ZrAl3-type Pd3In was studied in MACE-MPA-0 (machine-learned potential), where its cell volume per atom equals 16.6 Å3/atom. Within BEEF-vdW, orthorhombic W2IrNi in Pmm2 (+1.5% uniaxial strain along [100]) is found to have a cell volume per atom of 14.6 Å3/atom. tetragonal BaAuSi2Ge in I4mm was studied in LDA, where its cell volume per atom equals 20.4 Å3/atom. tetragonal MgZn4O5 in I4/mmm (+0.75% biaxial strain in the (100) plane) was studied in r²SCAN, where its cell volume per atom equals 9.8 Å3/atom. Within MACE-MPA-0 (machine-learned potential), hexagonal Nb4N2PAs in P-6m2 is found to have a cell volume per atom of 13.5 Å3/atom. CuAgIn2Se2Te2 in P1 was studied in MACE-MPA-0 (machine-learned potential), where its cell volume per atom equals 30.1 Å3/atom. monoclinic K2HSCl in P21/m was studied in PET-MAD-S 1.6 (machine-learned potential), where its cell volume per atom equals 26.4 Å3/atom. Within r²SCAN, hexagonal Sc2AsTe in P63/mmc (-2% biaxial strain in the (0001) plane) is found to have a cell volume per atom of 22.3 Å3/atom.